Relaxed structures from a DFT study of interstitial O near the interface of amorphous Al2O3 on amorphous InGa3Zn2O8

They can include metastable forms and reference structures, such as a clean host or a free molecule. Learned potentials proposed many of the starting structures, and made any amorphous part.

A periodic cell (Al104Ga60In20O317Zn40), relaxed in HSE06:
541
Lattice="11 11 0 -11 11 0 0 0 25.3497" pbc="T T T"
Ga -2.631 3.95 0.223
O -3.127 9.365 0.221
O 7.862 9.358 0.214
Ga -2.634 14.934 0.216
O 0.277 9.907 0.278
O 0.271 20.898 0.28
In 2.521 3.898 0.411
In 2.527 14.901 0.403
O -5.387 7.199 0.712
O 5.605 7.196 0.684
Zn -3.444 11.309 0.701
Zn 7.529 11.297 0.689
Zn -7.423 11.679 0.668
Zn 3.584 11.691 0.67
Ga -1.413 9.087 0.927
Ga -5.463 16.239 0.932
Ga 5.539 16.243 0.94
Ga -1.422 20.078 0.923
Ga 3.445 7.341 0.967
Ga 3.436 18.337 0.979
O -2.046 5.504 1.134
O 3.683 5.471 1.109
O -2.052 16.49 1.126
O 3.684 16.47 1.113
In -0.016 6.197 1.22
O 1.52 7.724 1.161
O -5.209 14.184 1.194
O 5.786 14.181 1.194
In -0.025 17.19 1.229
O 1.509 18.717 1.171
O -2.025 2.87 1.597
O -2.022 13.853 1.59
O 0.334 0.989 1.739
Zn -0.078 2.876 1.664
O 3.283 10.133 1.744
O 0.34 11.999 1.739
O -8.034 13.3 1.67
O 2.966 13.311 1.672
Zn -0.072 13.885 1.659
O -7.732 10.135 1.76
Zn -9.571 9.687 1.895
Zn 1.442 9.7 1.886
O -2.014 10.545 2.143
O 8.982 10.535 2.134
O -4.71 11.346 2.181
O 6.28 11.348 2.185
O 0.751 4.486 2.315
O -1.113 7.804 2.326
O 0.742 15.488 2.338
O -1.123 18.791 2.324
Ga -4.952 13.086 2.603
Ga 6.05 13.093 2.609
O -7.07 7.823 2.744
O 3.942 7.831 2.732
O -5.006 5.519 2.771
Zn -2.688 6.426 2.759
O -5.006 16.515 2.762
Zn -2.698 17.399 2.756
O -3.748 8.011 3.09
O 7.254 8.001 3.08
Ga -0.708 11.388 3.141
Ga 10.288 11.373 3.14
Zn -2.333 3.679 3.277
Ga -5.384 7.298 3.297
Ga 5.62 7.291 3.292
Zn -2.312 14.64 3.284
Ga -7.162 9.893 3.469
Ga 3.86 9.892 3.452
In -3.707 10.014 3.476
In 7.295 10.007 3.462
Ga -8.178 13.004 3.452
Ga 2.831 13.027 3.456
O 0.387 9.85 3.595
O 0.371 20.832 3.606
O -6.344 13.525 3.845
O 0.979 6.75 3.855
O -3.722 13.417 3.943
O 7.286 13.434 3.935
O 4.659 13.546 3.851
Zn -6.205 15.56 3.886
Zn 4.786 15.584 3.898
O 0.959 17.74 3.888
Ga 1.276 4.844 4.044
Ga -0.269 8.087 3.957
Ga -0.295 19.073 3.964
O 2.878 11.367 4.14
Ga 1.269 15.831 4.072
O -8.164 11.354 4.164
O -0.988 1.831 4.28
O -2.304 5.251 4.292
Zn 2.832 7.145 4.28
O -0.995 12.846 4.285
O -2.306 16.222 4.285
Zn 2.815 18.142 4.285
O -5.58 9.765 4.377
O 5.43 9.768 4.385
O 1.76 2.974 4.545
O 3.123 5.213 4.63
O 1.767 13.966 4.574
O 3.113 16.217 4.653
O -2.346 10.66 4.95
O 8.625 10.666 4.941
O -8.03 8.915 5.019
O 2.975 8.922 5.01
O -5.847 7.222 5.13
O 5.145 7.221 5.117
Zn 1.616 10.338 5.121
Zn -9.414 10.294 5.158
Ga -2.684 12.499 5.226
Ga 8.32 12.513 5.215
Ga -5.495 13.429 5.542
O -0.917 8.03 5.642
Ga 5.49 13.464 5.554
O -5.079 15.242 5.6
O 5.915 15.267 5.605
O -0.976 19.008 5.637
Zn -0.291 2.95 5.827
O 0.543 4.734 5.782
O 0.544 15.718 5.818
Zn -0.306 13.945 5.877
Ga -6.367 8.85 5.957
Ga 4.637 8.853 5.953
O -4.343 12.127 6.116
O 6.654 12.174 6.12
In -3.178 4.993 6.198
In -3.181 15.966 6.192
Zn 4.847 5.86 6.382
Zn 4.821 16.869 6.404
O -2.238 2.888 6.471
In 2.472 3.872 6.457
O -2.242 13.843 6.503
In 2.453 14.874 6.509
Zn -0.217 6.347 6.604
Zn -0.231 17.348 6.616
In -1.854 9.57 6.716
In 9.111 9.551 6.703
O 0.638 10.299 6.731
O -6.94 13.429 6.704
O 4.059 13.45 6.736
O 0.585 21.276 6.76
O -6.42 10.427 6.987
O 4.553 10.444 6.984
O -3.864 9.159 7.24
O 7.092 9.177 7.227
O 0.988 2.538 7.399
Ga -4.654 10.802 7.416
Ga 6.323 10.827 7.368
O -1.785 16.667 7.436
O -1.785 5.72 7.461
O 1.362 7.058 7.528
O 0.966 13.509 7.46
O -4.664 5.999 7.631
O -4.659 17.015 7.626
O 1.28 18.096 7.577
O 3.662 5.071 7.686
O 4.269 8.045 7.75
Zn -9.5 11.653 7.739
O 3.63 16.107 7.722
O -6.749 8.037 7.768
Ga 0.903 8.759 7.815
Zn 1.505 11.648 7.769
Ga 0.768 19.77 7.935
O 8.885 11.325 7.974
O -2.134 11.267 8.1
Ga -6.552 12.9 8.411
Ga 4.452 12.911 8.443
O -0.85 8.836 8.472
In 8.056 13.234 8.455
In -2.936 13.261 8.51
O -1.007 19.916 8.579
Zn 2.962 6.696 8.656
Ga -7.119 9.769 8.654
Ga 3.897 9.767 8.654
O -4.855 12.189 8.694
O 6.137 12.161 8.702
Zn 2.892 17.73 8.691
In -4.789 7.804 8.771
In 6.228 7.81 8.776
O -7.838 11.703 8.84
O 3.158 11.72 8.872
Ga -5.54 15.819 8.912
Ga 5.461 15.822 8.93
O -8.927 9.456 8.978
O 2.094 9.46 8.979
O -3.866 3.985 9.07
O -3.853 15.034 9.09
Ga 0.378 2.801 9.156
Zn -2.214 5.167 9.239
Ga 0.381 13.778 9.234
Zn -2.189 16.285 9.252
O -1.339 3.25 9.527
O 0.336 0.947 9.562
O -5.464 9.711 9.587
O 5.506 9.677 9.632
Ga 9.718 10.928 9.616
O -6.521 14.283 9.617
O -1.332 14.262 9.553
O 4.487 14.295 9.639
O 0.279 11.891 9.697
Ga -1.397 10.978 9.806
O 1.6 3.973 9.879
O -6.08 6.292 9.939
O 4.838 6.271 9.907
O -3.155 7.22 9.933
Ga -1.457 7.897 9.921
O 1.624 14.969 9.881
O -3.176 18.235 9.995
O -0.813 6.247 10.349
Zn -9.075 11.006 10.333
O -0.789 17.34 10.305
Ga -1.486 19.031 10.306
Zn 1.954 11.048 10.359
O 8.3 11.955 10.499
Zn 6.339 11.229 10.554
Zn -4.69 11.27 10.557
O -2.764 12.053 10.575
O 2.318 17.893 10.745
Ga 3.095 3.312 10.81
O 2.302 6.888 10.779
Ga 3.099 14.344 10.843
O -0.645 20.704 10.888
O -1.225 9.485 10.974
In 0.791 5.38 11.23
In 0.778 16.452 11.214
O -7.922 9.837 11.329
O 2.994 9.827 11.392
O -8.543 12.723 11.489
O 2.46 12.747 11.537
In -1.875 2.559 11.627
Zn -3.221 6.296 11.741
Ga 4.154 6.41 11.666
In -1.83 13.658 11.678
Zn -3.512 17.187 11.675
Ga 4.354 17.387 11.712
O 3.478 4.634 12.046
Ga 2.184 8.354 12.003
Ga 2.299 19.347 11.957
O -0.028 3.351 12.127
O -2.77 4.444 12.135
O 5.369 12.019 12.062
O -5.646 12.057 12.06
O -0.038 14.641 12.082
O -2.889 15.445 12.143
O 3.604 15.643 12.055
O -2.081 19.491 12.248
O 5.829 6.969 12.326
O -4.966 6.912 12.379
Zn -7.295 11.201 12.529
Zn 3.701 11.191 12.56
O -0.625 0.754 12.824
Ga 1.073 1.548 12.758
Ga -1.192 9.093 12.821
O -0.695 12.113 12.807
Ga 1.09 12.542 12.827
Ga -0.693 20.747 12.81
O -2.547 7.848 12.931
O -7.444 7.497 13.036
O 0.569 8.285 12.98
O 3.388 7.472 13.103
O -2.731 18.549 13.114
O 0.789 19.493 13.083
O 0.615 5.575 13.291
O 0.693 16.731 13.309
Ga 6.24 12.822 13.428
Ga -4.796 12.871 13.427
Ga -4.307 8.238 13.514
Ga 6.505 8.215 13.535
O -8.991 11.073 13.515
O 1.979 11.063 13.551
O 8.108 13.021 13.568
O -2.955 13.136 13.64
O 6.065 14.631 13.705
O -5.023 14.669 13.717
Al -3.143 4.103 13.826
Zn 4.123 4.176 13.773
O -4.443 10.031 13.786
O 6.472 10.003 13.81
Al 0.157 15.137 13.838
Zn 4.191 15.152 13.785
Al 0.132 3.993 13.883
Al -3.186 15.102 13.852
O 1.359 13.838 14.038
O 1.355 2.732 14.071
Al 0.685 7.013 14.26
Al 0.755 18.154 14.293
O -1.296 10.043 14.387
O -1.486 3.976 14.615
O 9.714 10.042 14.563
Ga -1.553 11.975 14.561
O -1.464 15.109 14.596
Ga 9.414 11.914 14.682
O -3.481 5.615 14.791
O -3.547 16.601 14.82
Al -7.216 7.512 14.855
Al 3.679 7.489 14.923
O 4.237 16.709 15.038
O 4.166 5.691 15.069
O -5.195 7.616 15.11
O 5.728 7.591 15.141
O -7.563 9.318 15.12
Al -8.939 10.463 15.143
O -5.469 12.356 15.127
O 5.507 12.354 15.118
O 3.362 9.304 15.155
Al 2.022 10.488 15.195
O 2.029 6.767 15.315
O -0.691 7.282 15.287
Al -4.505 10.84 15.319
Al 6.428 10.815 15.348
O 2.133 17.834 15.301
O -0.636 18.286 15.329
O 3.297 3.413 15.525
O 3.33 14.446 15.511
Al -5.092 5.795 15.638
Al -5.155 16.785 15.676
Al -2.199 17.485 15.672
Al 1.516 2.487 15.837
Al -2.236 6.506 15.768
Al 1.492 13.544 15.815
O -0.454 1.891 15.907
O 0.81 4.263 15.858
Al 2.516 5.099 15.879
Al -1.038 9.009 15.863
O -2.91 11.382 15.904
O 8.001 11.391 15.938
O -0.449 12.947 15.852
O 0.856 15.324 15.888
Al 2.562 16.149 15.862
Al -1.007 19.964 15.988
O 0.756 20.615 16.039
O -2.692 8.245 16.115
O 0.656 9.681 16.059
O -8.673 11.932 16.073
O 2.304 11.985 16.063
O -2.698 19.181 16.126
Al -6.187 13.694 16.173
Al 4.817 13.703 16.181
Al -1.14 3.562 16.403
Al -1.153 14.599 16.377
O -5.211 9.812 16.538
O -5.166 15.121 16.514
O 5.867 15.128 16.493
O 5.744 9.77 16.561
Al -4.366 8.227 16.75
Al 6.643 8.202 16.767
Al 4.076 9.341 16.801
Al -6.874 9.367 16.763
O -1.948 5.18 16.942
O -2.848 13.893 16.946
O -1.973 16.212 16.93
O -2.836 2.869 16.992
O 4.017 7.618 17.006
O -6.873 7.651 17.03
O -4.222 6.38 17.172
O -4.314 17.37 17.219
Al -3.616 4.416 17.377
Al -3.631 15.443 17.366
Al -2.952 12.229 17.467
Al 8.015 12.209 17.51
O 2.61 5.273 17.621
O 2.901 10.212 17.648
O 2.661 16.312 17.611
O -8.025 10.196 17.681
O -6.611 12.938 17.67
O 4.383 12.947 17.673
O 1.624 2.566 17.775
Al 1.149 9.634 17.802
O 1.617 13.596 17.776
Al 1.23 20.621 17.767
Al -8.23 12.022 17.927
Al 2.742 12.043 17.922
O -0.725 20.119 18.087
O -0.58 3.482 18.214
Al 2.877 6.947 18.156
O 1.454 7.964 18.247
O -0.717 9.138 18.195
O -0.604 14.497 18.189
Al 2.946 17.981 18.152
O -4.371 11.63 18.337
Al 1.277 15.359 18.335
O 1.489 18.963 18.254
Al 1.253 4.325 18.384
O 6.602 11.608 18.364
Al 0.013 1.801 18.527
O -4.077 8.536 18.479
O 6.922 8.53 18.499
O -1.556 11.85 18.485
O 9.453 11.821 18.468
Al 0.004 12.839 18.545
O 0.206 5.742 18.633
O -10.016 11.21 18.578
O 0.965 11.247 18.595
O 0.205 16.747 18.59
Al -3.667 6.839 18.944
Al -1.452 5.072 18.971
Al -0.181 7.459 18.986
Al -1.451 16.078 18.955
Al -3.667 17.828 18.954
Al -0.161 18.446 18.963
O -3.406 4.783 19.094
O -1.926 6.868 19.09
O -3.404 15.792 19.092
O -1.919 17.878 19.106
Al 5.21 12.545 19.224
Al -5.775 12.562 19.216
Al 9.561 10.259 19.329
Al 6.451 10.039 19.445
Al -4.532 10.073 19.388
Al -1.456 10.292 19.366
O 4.759 9.364 19.599
O -6.184 9.364 19.653
O -7.519 11.947 19.681
O 3.467 11.944 19.674
O 3.536 6.783 19.765
O 3.556 17.805 19.779
O 1.97 4.239 20.089
O -4.953 6.438 20.097
O 6.039 6.441 20.112
O -4.951 13.915 20.137
O 6.047 13.904 20.141
O 1.972 15.268 20.068
O 0.567 1.9 20.24
O -2.953 10.097 20.23
O 8.073 10.127 20.216
O 0.557 12.931 20.255
Al -9.914 11.154 20.468
Al 1.064 11.183 20.485
Al -4.774 15.7 20.532
Al 6.229 15.696 20.532
Al -6 7.84 20.635
Al 4.971 7.841 20.592
O -8.801 9.749 20.598
O 2.16 9.756 20.594
O -5.201 11.47 20.624
O 5.779 11.455 20.642
O -1.138 4.708 20.691
O 0.253 7.509 20.704
Al -7.126 10.479 20.677
Al 3.843 10.469 20.67
O -1.124 15.707 20.677
O 0.277 18.504 20.681
Al 3.025 5.494 20.832
O -0.49 10.379 20.8
Al 3.033 16.507 20.824
O -0.456 21.322 20.759
Al 1.401 14.056 21.246
Al 1.391 3.022 21.256
O 4.448 4.594 21.398
O 4.455 15.603 21.394
Al 0.125 5.831 21.544
Al 1.797 8.164 21.534
O 6.332 8.675 21.488
Al -4.341 12.819 21.483
Al 6.659 12.807 21.486
Al 0.135 16.834 21.534
Al 1.819 19.156 21.532
O -4.656 8.591 21.604
O 1.883 6.262 21.926
O -7.317 8.204 21.882
O 3.674 8.217 21.856
Al -3.302 9.579 21.891
Al 7.709 9.601 21.87
O 1.891 17.262 21.928
O -3.735 4.882 22.039
O -2.665 13.351 21.971
O 8.333 13.355 21.973
O -3.729 15.878 22.031
Al -2.043 15.218 22.14
Al -2.053 4.215 22.152
O -9.908 11.415 22.264
O 1.091 11.429 22.28
O -8.233 13.444 22.265
O 2.771 13.461 22.255
O 0.499 3.983 22.396
O 0.508 15.001 22.396
O -6.998 10.933 22.483
O 3.984 10.934 22.479
Al -0.29 10.2 22.6
Al -0.284 21.186 22.579
O -1.815 9.066 22.719
Al -6.785 14.381 22.663
Al 4.222 14.39 22.661
O -1.816 20.067 22.703
O -1.133 6.034 22.783
O -3.809 11.109 22.844
O 7.196 11.118 22.833
O -5.295 13.449 22.846
O 5.705 13.445 22.847
O -1.13 17.041 22.766
O 0.902 8.851 23.038
Al -8.436 11.816 23.041
Al 2.564 11.836 23.044
O 0.902 19.839 23.034
Al -4.35 5.782 23.443
O -5.92 6.405 23.436
O 5.091 6.422 23.391
Al -4.349 16.775 23.432
Al -1.672 7.484 23.547
Al -6.704 7.927 23.481
Al 4.288 7.932 23.457
Al -5.536 10.818 23.519
Al 5.459 10.826 23.496
Al -2.477 12.371 23.461
Al 8.53 12.377 23.463
Al -1.669 18.485 23.535
O -1.681 3.762 23.942
O -0.978 11.487 23.879
O 10.027 11.481 23.865
O -1.679 14.772 23.934
O -3.343 7.123 24.032
O -3.346 18.127 24.003
Al 0.085 3.966 24.067
O -5.533 9.157 24.138
O 5.479 9.154 24.09
Al 0.085 14.977 24.065
O -6.891 14.489 24.421
O 4.112 14.484 24.419
O -8.036 8.042 24.634
O 2.969 8.044 24.62
O -8.858 11.546 24.69
O 2.148 11.566 24.696
O -4.301 4.599 24.831
Al 1.132 8.41 24.775
Al -5.24 13.587 24.768
Al 5.765 13.585 24.769
O -4.307 15.6 24.822
Al 1.127 19.403 24.777
O -5.838 11.865 24.901
O 5.169 11.857 24.895
O -3.423 12.911 24.863
O 7.578 12.903 24.865
O 0.971 5.152 25
O -0.653 7.718 24.983
Al 6.65 8.199 25.033
O 0.971 16.157 25.008
O -0.661 18.713 24.979
O 0.558 2.594 25.071
Al -4.345 8.202 25.058
O 0.559 13.604 25.069
Al 0.436 0.752 25.223
Al 0.439 11.764 25.225
